Relaxed structures from a DFT study of Si on C's site near the interface of SiO2 on 4H-SiC(11-20)

They can include metastable forms and reference structures, such as a clean host or a free molecule. Learned potentials proposed many of the starting structures, and made any amorphous part.

A periodic cell (C79H4O57Si107), relaxed in r2SCAN:
247
Lattice="10.6618 0 0 0 10.0772 0 0.455 0.5969 26.1351" pbc="T T T"
C 8.1 2.117 0.521
Si 2.809 0.158 0.619
C 2.827 2.082 0.576
C 6.416 9.525 0.631
Si 8.116 0.217 0.723
Si 4.572 5.196 0.725
C 4.555 7.083 0.672
C 10.055 7.224 0.747
Si 6.344 7.628 0.667
Si 1.02 2.633 0.76
Si 6.327 2.729 0.767
C 0.931 4.53 0.768
C 6.335 4.6 0.811
Si 9.92 5.354 0.779
C 1.093 9.516 0.758
Si 1.181 7.67 0.886
Si 9.02 2.729 2.131
Si 5.447 0.149 2.17
Si 0.127 0.17 2.223
Si 3.697 2.667 2.181
C 3.684 4.55 2.237
C 7.272 7.107 2.22
Si 9.048 7.77 2.235
C 3.675 9.616 2.195
C 9.016 9.657 2.23
C 5.46 2.036 2.253
C 0.119 2.054 2.251
C 9.026 4.619 2.259
Si 1.911 5.159 2.28
Si 7.249 5.223 2.303
Si 3.72 7.713 2.256
C 1.985 7.029 2.367
Si 2.799 0.162 3.747
C 2.792 2.054 3.733
C 8.132 2.083 3.712
C 6.356 9.61 3.725
Si 8.127 0.19 3.757
Si 1.011 2.675 3.785
Si 6.35 2.677 3.777
C 1.015 4.555 3.805
C 6.348 4.567 3.804
Si 4.577 5.193 3.779
Si 9.91 5.207 3.797
C 4.612 7.093 3.776
C 9.915 7.108 3.778
Si 1.035 7.713 3.817
Si 6.379 7.727 3.763
C 1.027 9.603 3.76
Si 0.131 0.159 5.303
Si 5.462 0.157 5.283
C 0.126 2.048 5.312
C 5.461 2.05 5.306
Si 3.683 2.673 5.287
Si 9.015 2.683 5.283
C 3.686 4.563 5.31
C 9.017 4.57 5.317
Si 1.912 5.192 5.325
Si 7.241 5.198 5.327
C 1.921 7.088 5.337
C 7.252 7.094 5.304
Si 3.698 7.714 5.309
Si 9.021 7.724 5.309
C 3.686 9.603 5.29
C 9.012 9.615 5.294
Si 8.124 0.16 6.833
C 2.793 2.047 6.826
C 8.123 2.053 6.825
Si 1.016 2.672 6.85
Si 6.347 2.672 6.846
C 1.021 4.56 6.85
Si 4.578 5.19 6.848
Si 9.909 5.195 6.846
C 4.581 7.086 6.842
C 9.91 7.092 6.839
Si 6.354 7.714 6.837
C 1.017 9.601 6.843
C 6.347 9.601 6.826
Si 2.795 10.23 6.836
C 6.352 4.561 6.854
Si 1.025 7.713 6.855
C 5.457 2.044 8.381
C 10.788 2.048 8.388
Si 3.679 2.665 8.371
Si 9.013 2.672 8.373
C 3.69 4.554 8.38
C 9.019 4.56 8.373
Si 1.915 5.185 8.381
Si 7.244 5.19 8.384
C 1.913 7.082 8.378
C 7.241 7.085 8.371
Si 3.687 7.704 8.38
Si 9.016 7.713 8.369
C 3.679 9.593 8.378
C 9.009 9.601 8.37
Si 5.454 10.228 8.371
Si 10.787 10.233 8.384
C 2.79 2.034 9.901
C 8.117 2.045 9.911
Si 1.014 2.666 9.937
Si 6.344 2.665 9.924
C 1.035 4.555 9.909
C 6.357 4.551 9.918
Si 4.581 5.176 9.921
Si 9.922 5.186 9.897
C 4.573 7.069 9.912
C 9.911 7.084 9.896
Si 1.025 7.71 9.903
Si 6.342 7.704 9.902
C 1.009 9.596 9.926
C 6.336 9.594 9.91
Si 2.788 10.217 9.925
Si 8.113 10.231 9.905
Si 3.673 2.64 11.442
Si 9.015 2.665 11.447
C 9.032 4.55 11.421
Si 1.935 5.192 11.443
Si 7.259 5.177 11.442
C 1.917 7.086 11.428
C 7.243 7.076 11.422
Si 8.997 7.718 11.406
C 8.992 9.604 11.441
C 5.452 2.04 11.466
C 10.774 2.043 11.481
C 3.704 4.536 11.462
Si 3.694 7.684 11.459
C 3.677 9.56 11.469
Si 5.439 10.225 11.453
Si 10.771 10.244 11.462
C 2.755 1.945 12.903
C 1.057 4.574 12.933
Si 9.957 5.206 12.904
C 9.863 7.088 12.927
Si 0.943 7.723 12.899
Si 6.37 7.717 12.948
C 8.094 2.042 12.999
Si 6.33 2.654 13.025
C 6.41 4.547 13.004
Si 4.625 5.138 13.002
C 4.636 7.02 12.957
C 0.973 9.602 13.028
C 6.311 9.599 12.982
Si 2.764 10.158 13.012
Si 8.087 10.222 12.979
Si 1.04 2.678 13.058
Si 8.973 2.756 14.447
C 5.376 1.97 14.538
C 10.687 2.065 14.545
Si 3.537 2.518 14.468
C 9.08 4.641 14.457
Si 7.306 5.294 14.482
C 7.266 7.153 14.498
Si 9 7.723 14.46
C 9.003 9.56 14.467
Si 10.685 10.275 14.533
Si 1.994 4.349 14.587
C 3.871 4.452 14.561
Si 3.94 7.542 14.578
C 3.692 9.424 14.561
Si 5.452 10.17 14.572
Si 1.772 7.069 14.891
H 8.486 9.912 15.367
O 1.109 5.586 15.56
H 3.061 1.942 15.734
O 5.582 2.613 15.839
Si 10.035 5.427 15.834
O 9.687 7.012 15.829
O 6.245 9.465 15.837
O 0.38 2.538 15.92
O 6.512 4.95 15.868
O 4.884 7.227 15.896
O 3.128 9.64 15.927
O 8.493 2.457 16.014
Si 5.074 4.189 15.965
Si 6.4 7.833 16.02
O 0.549 9.898 16.042
Si 1.729 8.823 16.262
Si 9.78 2.885 16.927
O 9.878 4.529 17.168
O 4.393 4.543 17.38
O 7.101 7.543 17.46
O 1.555 8 17.627
O 9.792 2.176 18.346
Si 4.534 4.327 18.964
Si 7.268 8.177 18.956
O 8.701 8.957 19.021
Si 1.74 7.993 19.217
O 5.922 9.067 19.171
O 4.052 2.85 19.324
O 6.078 4.475 19.398
O 3.345 8.088 19.401
O 0.724 9.158 19.694
O 3.803 10.482 19.686
O 3.635 5.37 19.78
Si 9.33 2.236 19.895
Si 4.501 9.075 19.94
O 7.77 2.585 20.009
O 1.354 6.619 19.985
Si 9.838 9.351 20.132
O 1.735 2.051 20.239
O 7.304 7.139 20.188
Si 3.328 1.795 20.275
O 9.606 0.803 20.544
Si 6.872 3.768 20.619
O 10.194 3.313 20.725
Si 2.466 5.764 20.816
Si 1.009 3.033 21.306
O 7.783 4.883 21.328
O 1.776 4.449 21.429
O 9.662 8.492 21.465
O 4.725 8.699 21.494
Si 7.236 6.367 21.608
O 5.847 3.243 21.727
O 3.706 1.857 21.841
O 3.1 6.637 22.027
O 5.707 6.356 22.151
Si 4.486 7.386 22.412
Si 5.017 2.255 22.677
O 1.007 2.324 22.77
O 8.147 6.973 22.794
Si 8.96 8.361 22.895
O 5.885 0.951 23.006
O 7.926 9.548 23.206
O 8.08 2.023 23.931
O 4.468 7.873 23.944
Si 7.165 0.679 23.953
O 4.577 2.972 24.038
O 10.136 8.282 24
O 10.04 3.776 24.053
Si 0.859 3.137 24.16
O 2.228 4.02 24.335
O 7.59 4.559 24.435
Si 8.643 3.303 24.75
Si 3.642 3.686 25.126
Si 3.976 8.347 25.395
Si 10.308 8.988 25.432
O 6.459 10.506 25.413
O 4.304 5.119 25.54
Si 7.766 5.797 25.501
O 7.446 7.422 25.468
O 0.977 9.956 25.532
O 3.876 9.987 25.48
O 9.153 10.121 25.539
O 0.764 2.446 25.626
H 6.012 2.895 25.738
O 9.376 5.659 25.675
O 2.482 7.743 25.7
H 1.911 5.528 26.034

A periodic cell (C79H4O57Si107, charge +1, net moment 1 μB), relaxed in r2SCAN:
247
Lattice="10.6618 0 0 0 10.0772 0 0.455 0.5969 26.1351" pbc="T T T"
C 8.101 2.117 0.52
Si 2.802 0.162 0.617
C 2.829 2.085 0.576
C 4.546 7.085 0.65
C 6.417 9.521 0.619
Si 8.116 0.215 0.712
Si 4.569 5.196 0.716
C 10.046 7.227 0.741
Si 6.339 7.627 0.66
Si 1.023 2.641 0.766
Si 6.327 2.728 0.767
C 0.931 4.537 0.778
C 6.333 4.6 0.814
Si 9.918 5.357 0.782
C 1.084 9.52 0.757
Si 1.172 7.675 0.886
Si 9.019 2.734 2.132
Si 0.123 0.177 2.224
Si 5.444 0.154 2.162
Si 3.696 2.674 2.18
C 3.681 4.559 2.24
C 7.263 7.112 2.225
Si 3.713 7.718 2.247
Si 9.041 7.776 2.233
C 3.67 9.622 2.197
C 9.01 9.663 2.231
C 5.459 2.042 2.259
C 0.119 2.061 2.26
C 9.023 4.625 2.268
Si 1.908 5.168 2.287
Si 7.244 5.228 2.306
C 1.977 7.039 2.375
Si 2.796 0.171 3.749
C 2.79 2.064 3.741
C 8.13 2.093 3.721
C 6.351 9.62 3.73
Si 8.122 0.2 3.758
Si 1.008 2.685 3.791
Si 6.347 2.687 3.781
C 1.011 4.567 3.819
C 6.343 4.577 3.815
Si 4.572 5.204 3.782
Si 9.904 5.218 3.804
C 4.602 7.105 3.783
C 9.907 7.12 3.789
Si 1.029 7.724 3.827
Si 6.371 7.736 3.767
C 1.022 9.614 3.769
Si 0.127 0.172 5.309
Si 5.457 0.171 5.287
C 0.122 2.063 5.326
C 5.458 2.064 5.319
Si 3.679 2.687 5.291
Si 9.011 2.698 5.289
C 3.68 4.578 5.323
C 9.011 4.585 5.334
Si 1.906 5.208 5.338
Si 7.234 5.213 5.335
C 7.241 7.109 5.321
Si 3.689 7.728 5.319
Si 9.013 7.739 5.319
C 3.681 9.617 5.303
C 9.006 9.629 5.307
C 1.911 7.103 5.363
Si 2.79 0.17 6.845
Si 8.118 0.177 6.843
C 2.789 2.066 6.84
C 8.118 2.071 6.842
C 6.341 9.62 6.843
Si 1.011 2.69 6.856
Si 6.341 2.691 6.854
C 1.014 4.58 6.874
C 6.344 4.58 6.872
Si 4.569 5.21 6.858
Si 9.9 5.214 6.86
C 4.568 7.106 6.87
C 9.899 7.111 6.866
Si 1.015 7.732 6.883
Si 6.344 7.732 6.852
C 1.012 9.619 6.86
C 5.45 2.066 8.401
C 10.78 2.068 8.402
Si 3.674 2.688 8.377
Si 9.003 2.693 8.383
C 3.679 4.579 8.402
C 9.009 4.582 8.397
Si 1.905 5.213 8.4
Si 7.232 5.213 8.398
C 1.899 7.107 8.435
C 7.227 7.108 8.402
Si 3.675 7.728 8.41
Si 9.005 7.735 8.393
C 3.674 9.616 8.4
C 9.003 9.624 8.394
Si 5.45 10.249 8.383
Si 10.783 10.251 8.392
C 2.781 2.061 9.917
C 8.106 2.069 9.933
Si 1.005 2.692 9.933
Si 6.333 2.69 9.937
C 1.019 4.584 9.941
C 6.346 4.577 9.942
Si 4.571 5.21 9.934
Si 9.902 5.216 9.917
C 9.892 7.11 9.94
Si 6.329 7.731 9.932
C 1.006 9.622 9.944
C 6.331 9.621 9.934
Si 2.786 10.24 9.939
Si 8.107 10.252 9.925
C 4.553 7.102 9.967
Si 1.006 7.737 9.971
Si 3.667 2.679 11.439
C 5.44 2.068 11.496
C 10.753 2.071 11.48
Si 8.989 2.694 11.46
C 3.692 4.572 11.483
C 9.02 4.581 11.456
Si 1.923 5.224 11.456
Si 7.24 5.212 11.462
C 7.216 7.106 11.474
Si 3.665 7.717 11.523
Si 8.991 7.743 11.455
C 3.675 9.599 11.502
C 8.994 9.629 11.471
Si 5.446 10.25 11.475
Si 10.77 10.253 11.465
C 1.885 7.115 11.553
C 2.727 2.015 12.923
Si 9.924 5.247 12.947
C 8.083 2.065 13.027
Si 1.003 2.695 12.992
Si 6.322 2.685 13.047
C 1.052 4.575 12.995
C 6.383 4.579 13.031
Si 4.613 5.184 13.013
C 9.866 7.119 12.994
Si 6.333 7.747 13.004
C 0.976 9.647 13.02
C 6.341 9.629 13.004
Si 2.757 10.204 13.028
Si 8.116 10.241 13.018
C 4.551 7.071 13.08
Si 0.942 7.768 13.123
Si 3.582 2.57 14.416
Si 2.124 5.182 14.369
C 10.716 2.124 14.521
Si 8.979 2.777 14.455
C 9.049 4.656 14.485
Si 7.282 5.323 14.503
C 7.251 7.178 14.528
Si 8.987 7.751 14.515
C 9.058 9.595 14.535
Si 10.756 10.309 14.527
C 5.347 1.995 14.58
C 3.791 4.435 14.576
C 3.71 9.526 14.567
Si 5.483 10.183 14.574
Si 3.815 7.636 14.744
H 8.536 9.961 15.427
H 2.819 2.235 15.642
O 1.059 5.568 15.641
Si 1.636 7.348 15.561
O 6.27 9.482 15.839
O 5.482 2.636 15.896
O 0.435 2.667 15.868
O 6.46 4.961 15.865
Si 9.999 5.424 15.87
O 9.672 7.016 15.87
O 0.9 9.944 15.895
O 3.427 9.994 15.931
O 8.547 2.427 16.018
Si 5.024 4.228 16.017
O 4.857 7.282 15.965
Si 6.388 7.847 16.043
Si 2.154 0.484 16.829
Si 9.814 2.909 16.933
O 9.825 4.538 17.204
O 1.483 7.495 17.191
O 4.35 4.58 17.419
O 7.114 7.465 17.433
O 9.857 2.159 18.319
Si 1.671 7.737 18.794
Si 7.186 8.099 18.938
Si 4.564 4.293 18.998
O 3.229 8.126 18.987
O 5.816 8.949 19.047
O 8.572 8.931 19.013
O 0.57 8.845 19.233
O 3.927 2.874 19.33
O 6.138 4.285 19.324
O 3.836 10.469 19.61
O 1.438 6.441 19.751
Si 4.369 8.982 19.757
Si 9.4 2.142 19.882
O 3.822 5.42 19.86
Si 9.844 9.213 19.99
O 7.84 2.474 20.056
O 7.219 7.065 20.163
Si 3.313 1.73 20.264
O 1.711 1.901 20.276
O 9.768 0.683 20.407
Si 6.91 3.666 20.614
O 10.217 3.229 20.741
Si 2.496 5.7 20.749
Si 1.037 2.951 21.309
O 1.839 4.351 21.316
O 7.738 4.843 21.328
O 4.527 8.559 21.302
O 9.759 8.427 21.388
Si 7.183 6.33 21.607
O 5.848 3.163 21.695
O 3.717 1.775 21.823
O 2.997 6.58 22.015
O 5.663 6.354 22.18
Si 4.39 7.345 22.364
Si 5.017 2.19 22.667
O 8.142 6.99 22.726
O 1.033 2.304 22.797
Si 9.007 8.352 22.815
O 5.894 0.893 23
O 8 9.572 23.123
Si 7.197 0.649 23.928
O 8.07 2.023 23.925
O 4.383 7.92 23.872
O 4.566 2.937 24.015
O 10.04 3.767 24.043
O 10.145 8.278 23.968
Si 0.861 3.137 24.17
O 2.23 4.023 24.337
O 7.591 4.562 24.433
Si 8.642 3.3 24.742
Si 3.65 3.672 25.111
Si 3.957 8.356 25.363
Si 10.303 8.981 25.407
O 6.476 10.463 25.385
O 4.318 5.104 25.529
Si 7.768 5.794 25.505
O 7.449 7.419 25.465
O 0.966 9.96 25.532
O 3.87 9.995 25.477
O 9.145 10.113 25.524
O 0.76 2.456 25.639
H 6.011 2.88 25.741
O 9.378 5.649 25.68
O 2.472 7.746 25.702
H 1.915 5.532 26.044

A periodic cell (C79H4O57Si107, charge +1, net moment 1 μB), relaxed in r2SCAN:
247
Lattice="10.6618 0 0 0 10.0772 0 0.455 0.5969 26.1351" pbc="T T T"
C 8.103 2.122 0.518
Si 2.801 0.165 0.616
C 2.823 2.088 0.584
C 4.543 7.087 0.637
C 6.419 9.524 0.607
Si 8.118 0.218 0.706
Si 4.569 5.196 0.71
C 10.044 7.231 0.741
Si 6.338 7.63 0.654
Si 1.019 2.645 0.766
Si 6.329 2.732 0.764
C 0.932 4.541 0.78
C 6.335 4.604 0.814
Si 9.919 5.362 0.783
C 1.082 9.524 0.755
Si 1.17 7.679 0.887
Si 9.018 2.74 2.133
Si 0.122 0.183 2.223
Si 5.444 0.161 2.155
Si 3.695 2.68 2.182
C 3.682 4.565 2.238
C 7.261 7.118 2.222
Si 3.713 7.723 2.242
Si 9.039 7.782 2.232
C 3.671 9.627 2.195
C 9.01 9.669 2.228
C 5.46 2.049 2.257
C 0.118 2.067 2.262
C 9.023 4.632 2.27
Si 1.908 5.174 2.288
Si 7.244 5.234 2.306
C 1.976 7.045 2.376
Si 2.797 0.179 3.748
C 2.791 2.072 3.744
C 8.13 2.101 3.723
C 6.351 9.629 3.727
Si 8.122 0.208 3.756
Si 1.009 2.693 3.794
Si 6.347 2.695 3.782
C 1.012 4.576 3.824
C 6.343 4.585 3.817
Si 4.572 5.213 3.782
Si 9.904 5.226 3.807
C 4.602 7.113 3.781
C 9.907 7.128 3.789
Si 1.029 7.733 3.828
Si 6.371 7.745 3.765
C 1.023 9.622 3.769
Si 0.128 0.182 5.31
Si 5.459 0.181 5.286
C 0.124 2.074 5.331
C 5.459 2.074 5.321
Si 3.68 2.698 5.295
Si 9.012 2.708 5.291
C 3.681 4.589 5.327
C 9.012 4.595 5.337
Si 1.906 5.218 5.343
Si 7.234 5.223 5.338
C 7.241 7.12 5.321
Si 3.69 7.738 5.319
Si 9.014 7.749 5.319
C 3.683 9.627 5.303
C 9.007 9.64 5.306
C 1.912 7.114 5.366
Si 2.793 0.183 6.846
Si 8.121 0.189 6.843
C 2.791 2.079 6.846
C 8.12 2.083 6.844
C 6.344 9.632 6.843
Si 1.012 2.703 6.864
Si 6.343 2.703 6.857
C 1.015 4.593 6.884
C 6.344 4.592 6.876
Si 4.569 5.223 6.864
Si 9.901 5.226 6.865
C 4.569 7.118 6.873
C 9.901 7.123 6.867
Si 1.017 7.744 6.887
Si 6.346 7.744 6.854
C 1.014 9.632 6.861
C 5.451 2.081 8.405
C 10.783 2.084 8.415
Si 3.675 2.704 8.383
Si 9.005 2.707 8.386
C 3.68 4.594 8.412
C 9.01 4.596 8.403
Si 1.905 5.226 8.415
Si 7.233 5.226 8.403
C 1.901 7.122 8.443
C 7.229 7.122 8.405
Si 3.678 7.743 8.414
Si 9.008 7.748 8.394
C 3.678 9.631 8.402
C 9.007 9.637 8.394
Si 5.454 10.264 8.384
Si 10.787 10.266 8.393
C 2.783 2.081 9.926
C 8.109 2.083 9.933
Si 6.334 2.706 9.942
C 6.345 4.594 9.949
Si 4.57 5.227 9.947
Si 9.902 5.228 9.928
C 9.896 7.123 9.941
Si 6.331 7.748 9.935
C 1.013 9.64 9.943
C 6.336 9.637 9.935
Si 2.792 10.261 9.94
Si 8.112 10.267 9.925
Si 1.008 2.713 9.951
C 1.02 4.603 9.964
C 4.555 7.12 9.973
Si 1.009 7.753 9.976
Si 3.666 2.704 11.45
C 5.438 2.087 11.502
C 10.758 2.099 11.509
Si 8.988 2.709 11.462
C 3.69 4.596 11.5
C 9.015 4.595 11.465
Si 1.922 5.236 11.494
Si 7.235 5.228 11.472
C 7.219 7.123 11.474
Si 3.675 7.742 11.529
Si 8.994 7.754 11.453
C 3.684 9.623 11.504
C 9.006 9.64 11.467
Si 5.456 10.271 11.478
Si 10.775 10.281 11.458
C 1.896 7.13 11.571
C 2.727 2.048 12.937
C 8.078 2.063 13.008
Si 1.001 2.725 13.046
Si 6.324 2.714 13.046
C 1.061 4.617 13.046
C 6.365 4.604 13.038
Si 4.588 5.208 13.046
Si 9.92 5.245 12.969
C 9.869 7.122 12.983
Si 6.356 7.764 13.01
C 6.357 9.647 13.005
C 0.99 9.668 12.996
Si 2.773 10.243 13.024
Si 8.131 10.24 13.017
C 4.561 7.104 13.089
Si 0.924 7.801 13.079
Si 3.585 2.608 14.429
Si 8.953 2.756 14.445
C 9.02 4.628 14.484
Si 7.277 5.325 14.512
C 7.275 7.183 14.531
Si 9.022 7.714 14.529
C 9.077 9.566 14.537
Si 10.763 10.286 14.505
C 5.358 2.045 14.591
C 10.694 2.088 14.57
C 3.762 4.479 14.61
Si 2.016 5.14 14.578
C 3.765 9.625 14.562
Si 5.536 10.243 14.578
Si 3.904 7.757 14.732
Si 1.766 7.447 15.417
H 8.566 9.946 15.429
H 2.794 2.269 15.641
O 0.956 5.038 15.823
O 9.755 6.926 15.83
O 6.322 9.522 15.834
O 0.988 9.81 15.805
O 5.478 2.673 15.911
O 6.444 4.999 15.874
Si 9.984 5.302 15.915
O 3.477 10.067 15.93
O 8.43 2.355 15.963
O 0.319 2.464 15.994
Si 5.014 4.263 16.035
O 4.893 7.355 15.974
Si 6.436 7.883 16.042
Si 2.148 0.475 16.801
Si 9.645 2.811 16.962
O 1.536 7.398 17.049
O 9.59 4.435 17.229
O 7.161 7.484 17.424
O 4.372 4.593 17.456
O 9.638 2.052 18.341
Si 1.691 7.655 18.67
O 3.237 8.087 18.887
Si 7.19 8.092 18.941
Si 4.605 4.251 19.02
O 5.812 8.932 19.026
O 8.567 8.932 19.045
O 0.558 8.733 19.134
O 3.941 2.837 19.327
O 6.182 4.189 19.335
O 1.492 6.359 19.635
O 3.788 10.428 19.555
Si 4.346 8.95 19.702
Si 9.358 2.061 19.94
O 3.889 5.377 19.907
Si 9.885 9.154 19.972
Si 3.315 1.69 20.25
O 7.204 7.039 20.15
O 1.717 1.883 20.266
O 7.812 2.363 20.258
O 9.851 0.62 20.424
O 10.212 3.187 20.71
Si 6.901 3.625 20.683
Si 2.513 5.669 20.711
Si 1.033 2.934 21.288
O 1.83 4.337 21.285
O 4.484 8.537 21.252
O 7.721 4.832 21.355
O 9.811 8.366 21.373
Si 7.168 6.325 21.608
O 5.784 3.206 21.746
O 3.731 1.697 21.805
O 2.966 6.574 21.98
O 5.649 6.369 22.182
Si 4.358 7.343 22.339
Si 5 2.157 22.676
O 8.132 7.001 22.712
O 1.036 2.311 22.787
Si 9.032 8.341 22.794
O 5.924 0.886 22.979
O 8.046 9.586 23.09
O 4.342 7.933 23.844
Si 7.226 0.643 23.912
O 8.083 2.027 23.922
O 4.524 2.866 24.036
O 10.043 3.775 24.037
O 10.153 8.27 23.965
Si 0.864 3.143 24.161
O 2.23 4.031 24.335
O 7.593 4.565 24.432
Si 8.647 3.306 24.74
Si 3.643 3.662 25.116
Si 3.949 8.361 25.349
Si 10.304 8.98 25.402
O 6.488 10.452 25.364
O 4.328 5.09 25.521
Si 7.769 5.797 25.504
O 7.451 7.421 25.461
O 0.964 9.964 25.53
O 3.869 10 25.474
O 9.145 10.114 25.517
O 0.76 2.463 25.633
H 6.014 2.879 25.739
O 9.379 5.65 25.681
O 2.467 7.749 25.702
H 1.915 5.535 26.045

A periodic cell (C79H4O57Si107, charge +1, net moment 1 μB), relaxed in r2SCAN:
247
Lattice="10.6618 0 0 0 10.0772 0 0.455 0.5969 26.1351" pbc="T T T"
C 8.101 2.116 0.52
Si 2.809 0.158 0.615
C 2.828 2.081 0.572
C 6.415 9.524 0.628
Si 8.116 0.216 0.719
Si 4.571 5.195 0.723
C 4.555 7.081 0.675
C 10.055 7.222 0.749
Si 6.343 7.628 0.665
Si 1.02 2.632 0.752
Si 6.328 2.727 0.764
C 0.931 4.529 0.767
C 6.334 4.599 0.811
Si 9.92 5.354 0.776
C 1.092 9.515 0.756
Si 1.181 7.67 0.885
Si 9.02 2.729 2.126
Si 5.446 0.149 2.165
Si 0.126 0.171 2.218
C 0.119 2.054 2.249
Si 3.697 2.667 2.176
C 3.683 4.55 2.239
C 7.271 7.107 2.221
Si 9.047 7.77 2.233
C 3.674 9.616 2.195
C 9.015 9.657 2.229
C 5.46 2.036 2.253
C 9.025 4.619 2.26
Si 1.91 5.159 2.277
Si 7.248 5.223 2.3
Si 3.719 7.713 2.254
C 1.984 7.029 2.369
Si 2.798 0.163 3.742
C 2.791 2.055 3.733
C 8.131 2.084 3.712
C 6.355 9.611 3.726
Si 8.125 0.191 3.752
Si 1.01 2.676 3.779
Si 6.349 2.678 3.773
C 1.014 4.556 3.808
C 6.347 4.568 3.807
Si 4.576 5.194 3.776
Si 9.908 5.208 3.794
C 4.611 7.095 3.779
C 9.914 7.109 3.781
Si 1.034 7.714 3.813
Si 6.377 7.728 3.76
C 1.026 9.604 3.759
Si 0.13 0.161 5.296
Si 5.461 0.159 5.278
C 0.125 2.051 5.312
C 5.46 2.052 5.308
Si 3.682 2.675 5.281
Si 9.014 2.686 5.277
C 3.684 4.565 5.313
C 9.015 4.572 5.321
Si 1.911 5.195 5.324
Si 7.24 5.2 5.324
C 1.92 7.09 5.339
C 7.25 7.096 5.307
Si 3.696 7.716 5.305
Si 9.02 7.726 5.304
C 3.686 9.605 5.291
C 9.011 9.617 5.294
Si 2.795 0.156 6.829
Si 8.123 0.163 6.826
C 2.792 2.05 6.827
C 8.121 2.055 6.826
Si 1.015 2.675 6.842
Si 6.345 2.676 6.841
Si 4.576 5.194 6.845
Si 9.906 5.198 6.845
C 4.58 7.089 6.846
C 9.909 7.095 6.842
Si 1.023 7.717 6.849
Si 6.353 7.717 6.833
C 1.017 9.604 6.842
C 6.347 9.604 6.829
C 1.019 4.563 6.861
C 6.349 4.564 6.859
C 5.454 2.048 8.385
C 10.784 2.051 8.387
Si 3.678 2.67 8.362
Si 9.008 2.676 8.364
C 3.686 4.559 8.387
C 9.016 4.563 8.38
Si 1.912 5.193 8.384
Si 7.24 5.193 8.382
C 1.914 7.087 8.381
C 7.24 7.089 8.376
Si 3.687 7.71 8.374
Si 9.015 7.716 8.364
C 3.68 9.598 8.38
C 9.009 9.604 8.371
Si 5.455 10.232 8.367
Si 10.786 10.236 8.371
C 2.786 2.04 9.901
C 8.111 2.047 9.908
Si 1.012 2.675 9.918
Si 6.338 2.668 9.921
C 1.026 4.561 9.931
C 6.353 4.556 9.926
Si 4.579 5.186 9.917
Si 9.911 5.19 9.9
C 4.573 7.079 9.918
C 9.912 7.086 9.898
Si 1.022 7.713 9.892
Si 6.344 7.71 9.9
C 1.011 9.602 9.922
C 6.337 9.599 9.915
Si 2.79 10.223 9.915
Si 8.113 10.232 9.899
Si 3.67 2.655 11.427
Si 8.994 2.67 11.436
C 9.027 4.554 11.438
Si 7.249 5.184 11.447
C 1.917 7.083 11.434
C 7.249 7.079 11.427
Si 9.004 7.714 11.404
C 9 9.601 11.438
Si 10.767 10.257 11.438
C 5.444 2.044 11.479
C 10.761 2.061 11.467
C 3.696 4.547 11.466
Si 1.929 5.186 11.457
Si 3.698 7.692 11.458
C 3.68 9.574 11.475
Si 5.449 10.228 11.454
Si 0.926 7.783 12.849
C 2.738 1.992 12.91
Si 9.934 5.198 12.943
C 9.879 7.08 12.929
C 8.089 2.023 12.983
Si 1.007 2.668 13.002
Si 6.34 2.663 13.023
C 1.068 4.549 13.014
C 6.386 4.55 13.018
Si 4.607 5.128 13.007
C 4.653 7.021 12.964
Si 6.405 7.713 12.96
C 0.974 9.646 12.998
C 6.328 9.599 12.989
Si 2.767 10.194 12.998
Si 8.108 10.202 12.981
Si 3.602 2.505 14.427
Si 8.963 2.724 14.428
C 10.703 2.071 14.53
C 9.036 4.598 14.47
Si 7.289 5.282 14.498
C 7.294 7.144 14.518
Si 4.029 7.671 14.548
Si 9.048 7.676 14.495
C 9.03 9.528 14.477
Si 10.696 10.277 14.516
C 5.395 1.99 14.568
C 3.774 4.382 14.578
Si 2.023 5.003 14.569
C 3.737 9.534 14.562
Si 5.52 10.195 14.582
Si 1.87 7.228 14.79
H 8.521 9.89 15.377
H 2.892 2.052 15.633
O 0.986 5.007 15.849
O 9.781 6.9 15.804
O 6.291 9.48 15.843
O 0.348 2.506 15.919
O 5.513 2.625 15.883
O 6.442 4.963 15.856
Si 10.012 5.274 15.907
O 4.895 7.285 15.885
O 3.193 9.725 15.915
O 8.472 2.306 15.956
Si 5.015 4.208 16.007
Si 6.437 7.843 16.038
O 0.6 9.891 16.007
Si 1.816 8.884 16.288
Si 9.706 2.778 16.931
O 9.598 4.403 17.215
O 4.345 4.576 17.407
O 7.12 7.534 17.47
O 1.635 8.031 17.614
O 9.766 2.024 18.325
Si 4.528 4.323 18.993
Si 7.276 8.164 18.979
O 8.71 8.937 19.032
Si 1.762 7.99 19.222
O 5.931 9.058 19.169
O 4.039 2.841 19.313
O 6.085 4.45 19.377
O 3.363 8.083 19.419
O 0.723 9.141 19.675
O 3.823 10.476 19.694
O 3.657 5.367 19.825
Si 9.327 2.183 19.883
O 7.774 2.563 19.984
O 1.367 6.606 19.96
Si 4.519 9.07 19.959
Si 9.845 9.325 20.15
O 1.74 2.031 20.238
O 7.295 7.121 20.199
Si 3.333 1.786 20.282
O 9.602 0.771 20.58
Si 6.883 3.747 20.604
O 10.2 3.287 20.665
Si 2.46 5.759 20.831
Si 1.001 3.021 21.291
O 7.784 4.864 21.321
O 1.755 4.444 21.419
O 9.678 8.449 21.471
O 4.745 8.684 21.506
Si 7.228 6.342 21.62
O 5.852 3.222 21.706
O 3.706 1.858 21.846
O 3.083 6.644 22.038
O 5.696 6.329 22.155
Si 4.485 7.37 22.422
Si 5.025 2.249 22.676
O 0.989 2.322 22.758
O 8.136 6.959 22.802
Si 8.96 8.341 22.899
O 5.889 0.944 23.003
O 7.935 9.541 23.197
Si 7.171 0.67 23.948
O 8.082 2.018 23.93
O 4.591 2.979 24.033
O 4.473 7.861 23.952
O 10.134 8.267 24.007
O 10.039 3.778 24.05
Si 0.856 3.134 24.152
O 2.231 4.01 24.325
O 7.587 4.555 24.436
Si 8.643 3.3 24.745
Si 3.645 3.684 25.118
Si 3.976 8.344 25.397
Si 10.307 8.984 25.431
O 6.462 10.499 25.409
O 4.3 5.119 25.541
Si 7.764 5.795 25.499
O 7.445 7.421 25.469
O 0.976 9.953 25.532
O 3.877 9.984 25.479
O 9.153 10.117 25.538
O 0.763 2.445 25.62
H 6.01 2.887 25.739
O 9.374 5.657 25.676
O 2.482 7.74 25.703
H 1.912 5.528 26.033
